DFT results

Mg3Pt6Ga2Bi in I4/mmm | r²SCAN | mass density: 13.16 g/cm³ | energy of cohesion: 4.66 eV atom⁻¹ | DOS at EF: 0.243 per eV per atom
BaYB12 in P4/mmm | r²SCAN+rVV10 | elongation of the equilibrium crystal shape: 1 | flatness of the Wulff construction: 1 | ⟨γ⟩_Wulff: 2.02 J m-2 | energy of formation for a particle 5 nanometres in size: -0.325 eV atom⁻¹ | equilibrium morphology sphericity: 0.89